When CH3C(CH2)(CH3)NH2 adsorbed on Cu(111) is calculated with rev-vdW-DF2, the shortest bond from adsorbate C to surface Cu is 2.02 Å, the shortest bond from adsorbate N to surface Cu is 2.09 Å, the longest C-C bond length within the adsorbate is 1.54 Å and the C-N bond length within the adsorbate is 1.50 Å.